compound & space group & theory & calculated smallest valence-to-conduction band separation at the same k-point [eV] \\
\hline
triclinic CoC$_{2}$O$_{4}$·4H$_{2}$O & P$\bar{1}$ & HSE06 & 4.32 \\